Fe2 Ga2 Ir1 Mn2 Ni1 in P-4m2; DFT (r2SCAN); mean net atomic charge of Mn from Bader analysis 0.60 e; mean net atomic charge of Fe from Bader analysis 0.09 e; mean net atomic charge of Ni from Bader analysis -0.53 e; mean net atomic charge of Ir from Bader analysis -1.33 e; mean net atomic charge of Ga from Bader analysis 0.24 e
Pd2 Pt1 Rh1 in P63/mmc; DFT (r2SCAN); mean net atomic charge of Rh from Bader analysis 0.08 e; mean net atomic charge of Pd from Bader analysis 0.03 e; mean net atomic charge of Pt from Bader analysis -0.14 e
ScTi2Co2 in P4/mbm; DFT (r2SCAN); mean net atomic charge of Sc from Bader analysis 1.24 e; mean net atomic charge of Ti from Bader analysis 1.12 e; mean net atomic charge of Co from Bader analysis -1.75 e
N1 Pd1 Y3 in Cmcm; DFT (r2SCAN); mean net atomic charge of Y from Bader analysis 1.46 e; mean net atomic charge of Pd from Bader analysis -2.35 e; mean net atomic charge of N from Bader analysis -2.05 e
Cl3 Cs1 Mn1 in R-3m; r2SCAN+U+rVV10; mean net atomic charge of Cs from Bader analysis 0.88 e; mean net atomic charge of Mn from Bader analysis 1.45 e; mean net atomic charge of Cl from Bader analysis -0.78 e
Au7 Ba2 Sn1 in P-4m2; DFT (r2SCAN); mean net atomic charge of Ba from Bader analysis 1.41 e; mean net atomic charge of Au from Bader analysis -0.48 e; mean net atomic charge of Sn from Bader analysis 0.51 e
In4 Ni1 Sr1 in Cmcm; DFT (r2SCAN); mean net atomic charge of Sr from Bader analysis 1.32 e; mean net atomic charge of Ni from Bader analysis -0.65 e; mean net atomic charge of In from Bader analysis -0.17 e
Fe2SnI8 in C2/m; r2SCAN+U+rVV10; mean net atomic charge of Fe from Bader analysis 1.13 e; mean net atomic charge of Sn from Bader analysis 0.99 e; mean net atomic charge of I from Bader analysis -0.41 e
Bi1 Ca2 O5 Zn1 in Cmc21; DFT (r2SCAN); mean net atomic charge of Ca from Bader analysis 1.58 e; mean net atomic charge of Bi from Bader analysis 2.06 e; mean net atomic charge of Zn from Bader analysis 1.27 e; mean net atomic charge of O from Bader analysis -1.30 e
Ge1 Ir1 Te1 in P21/c; DFT (r2SCAN); mean net atomic charge of Ge from Bader analysis 0.51 e; mean net atomic charge of Ir from Bader analysis -0.59 e; mean net atomic charge of Te from Bader analysis 0.08 e
Ba3 Mg7 Zn2 in R-3m; DFT (r2SCAN); mean net atomic charge of Ba from Bader analysis 0.97 e; mean net atomic charge of Mg from Bader analysis 0.30 e; mean net atomic charge of Zn from Bader analysis -2.52 e
Ba2 O6 Pa1 Rb3 in C2/m; DFT (r2SCAN); mean net atomic charge of Rb from Bader analysis 0.81 e; mean net atomic charge of Ba from Bader analysis 1.52 e; mean net atomic charge of Pa from Bader analysis 2.84 e; mean net atomic charge of O from Bader analysis -1.38 e
cubic Laves phase LuAl2 in Fd-3m; DFT (r2SCAN); mean net atomic charge of Lu from Bader analysis 1.30 e; mean net atomic charge of Al from Bader analysis -0.65 e
Cs3SnCl7 in P4/mbm; r2SCAN+rVV10; mean net atomic charge of Cs from Bader analysis 0.88 e; mean net atomic charge of Sn from Bader analysis 2.15 e; mean net atomic charge of Cl from Bader analysis -0.69 e
B1 O6 V3 in Pnma; r2SCAN+U; mean net atomic charge of V from Bader analysis 1.95 e; mean net atomic charge of B from Bader analysis 2.42 e; mean net atomic charge of O from Bader analysis -1.38 e
RuZn2Si in P63/mmc; DFT (r2SCAN); mean net atomic charge of Ru from Bader analysis -1.53 e; mean net atomic charge of Zn from Bader analysis 0.31 e; mean net atomic charge of Si from Bader analysis 0.90 e
Ag3 Ba2 Pd1 Sb4 in P-4m2; r2SCAN+rVV10; mean net atomic charge of Ba from Bader analysis 1.31 e; mean net atomic charge of Pd from Bader analysis -0.51 e; mean net atomic charge of Ag from Bader analysis -0.27 e; mean net atomic charge of Sb from Bader analysis -0.32 e
Cu2 K1 O4 Y1 in P4/mmm; r2SCAN+U; mean net atomic charge of K from Bader analysis 0.82 e; mean net atomic charge of Y from Bader analysis 2.24 e; mean net atomic charge of Cu from Bader analysis 1.03 e; mean net atomic charge of O from Bader analysis -1.28 e
As2 Ba6 Br3 Rh1 in C2/m; r2SCAN+rVV10; mean net atomic charge of Ba from Bader analysis 1.30 e; mean net atomic charge of Rh from Bader analysis -1.59 e; mean net atomic charge of As from Bader analysis -1.83 e; mean net atomic charge of Br from Bader analysis -0.86 e
Ge1 P2 Sc6 Te3 in C2/m; DFT (r2SCAN); mean net atomic charge of Sc from Bader analysis 1.62 e; mean net atomic charge of Ge from Bader analysis -1.95 e; mean net atomic charge of P from Bader analysis -1.94 e; mean net atomic charge of Te from Bader analysis -1.30 e
Pd3 Sc1 Y6 in Cmc21; DFT (r2SCAN); mean net atomic charge of Y from Bader analysis 1.27 e; mean net atomic charge of Sc from Bader analysis 0.46 e; mean net atomic charge of Pd from Bader analysis -2.70 e
Bi5 Ge2 O12 in C2/m; DFT (r2SCAN); mean net atomic charge of Bi from Bader analysis 2.02 e; mean net atomic charge of Ge from Bader analysis 2.49 e; mean net atomic charge of O from Bader analysis -1.26 e
Al1 Sc1 Zr1 in I4mm; DFT (r2SCAN); mean net atomic charge of Sc from Bader analysis 1.19 e; mean net atomic charge of Zr from Bader analysis 0.01 e; mean net atomic charge of Al from Bader analysis -1.20 e
Au1 Ba1 Bi2 Pd1 in P21/m; r2SCAN+rVV10; mean net atomic charge of Ba from Bader analysis 1.32 e; mean net atomic charge of Pd from Bader analysis -0.56 e; mean net atomic charge of Au from Bader analysis -0.86 e; mean net atomic charge of Bi from Bader analysis 0.05 e
C15H9BrN2O in P-1; r2SCAN+rVV10; mean net atomic charge of C from Bader analysis 0.19 e; mean net atomic charge of H from Bader analysis 0.10 e; mean net atomic charge of O from Bader analysis -1.18 e; mean net atomic charge of N from Bader analysis -1.27 e; mean net atomic charge of Br from Bader analysis -0.07 e
Li2 Pb3 S6 U1 in C2/m; DFT (r2SCAN); mean net atomic charge of Li from Bader analysis 0.92 e; mean net atomic charge of Pb from Bader analysis 1.06 e; mean net atomic charge of U from Bader analysis 2.10 e; mean net atomic charge of S from Bader analysis -1.19 e
Al1 Co1 Mn1 Ru1 in F-43m; DFT (r2SCAN); mean net atomic charge of Mn from Bader analysis 0.62 e; mean net atomic charge of Co from Bader analysis -0.68 e; mean net atomic charge of Ru from Bader analysis -1.84 e; mean net atomic charge of Al from Bader analysis 1.89 e
Au1 Ga1 Pt2 in P4/mmm; DFT (r2SCAN); mean net atomic charge of Pt from Bader analysis -0.48 e; mean net atomic charge of Au from Bader analysis -0.01 e; mean net atomic charge of Ga from Bader analysis 0.96 e
Al1 Cu5 Si1 in Cmcm; DFT (r2SCAN); mean net atomic charge of Cu from Bader analysis -0.33 e; mean net atomic charge of Al from Bader analysis 1.60 e; mean net atomic charge of Si from Bader analysis 0.06 e
Al2 Fe1 Ga1 Ir2 Ti3 in Amm2; DFT (r2SCAN); mean net atomic charge of Ti from Bader analysis 1.43 e; mean net atomic charge of Fe from Bader analysis -1.91 e; mean net atomic charge of Ir from Bader analysis -2.56 e; mean net atomic charge of Ga from Bader analysis -0.19 e; mean net atomic charge of Al from Bader analysis 1.47 e
Cd4 In1 Sr5 in P4/mmm; DFT (r2SCAN); mean net atomic charge of Sr from Bader analysis 1.26 e; mean net atomic charge of Cd from Bader analysis -1.24 e; mean net atomic charge of In from Bader analysis -1.36 e
In1 Y3 in Immm; DFT (r2SCAN); mean net atomic charge of In from Bader analysis -2.14 e